First-principles data

Zr2MnPt3Si4 (space group P-4m2)
functional: r2SCAN meta-GGA
volume per atom: 15.9 A^3/atom

Sr2Ag3AuSb4 (space group #115)
functional: r2SCAN+rVV10
calculated energy gap including spin-orbit interaction: 0.00 eV

CaLaNiO4 (space group I4mm)
functional: r2SCAN+U
interband contribution to ε2 at 0.5 eV: 4.8
interband contribution to ε2 at 0.75 eV: 4.2
interband contribution to ε2 at 1 eV: 4.0
interband contribution to ε2 at 1.25 eV: 6.0
interband contribution to ε2 at 1.5 eV: 3.3
interband contribution to ε2 at 2 eV: 2.5

Li3NbS4 (space group I-43m)
functional: r2SCAN meta-GGA
E_f: -1.35 eV/atom

Er2Pd2Pb (space group #127)
functional: r2SCAN meta-GGA
incompressibility: 94 GPa

Hf4Ga3 (space group P6/mmm)
functional: r2SCAN meta-GGA
incompressibility: 126 GPa

Rb3CdMn2Cl9 (space group #164)
functional: r2SCAN+U+rVV10
CBM effective mass: 0.38 m0

Zr2CuAs4 (space group #115)
functional: r2SCAN meta-GGA
unscreened Drude ħω_p: 4.72 eV
smallest principal value of unscreened ħω_p: 1.75 eV
lowest-energy plasmon: 18.33 eV
quasi-static Q_LSPR (−ε1/ε2) at 633 nm: 0.01
solar absorptance of an opaque sample: 43 %
visible transmittance T_vis at a film thickness of 10 nm: 22 %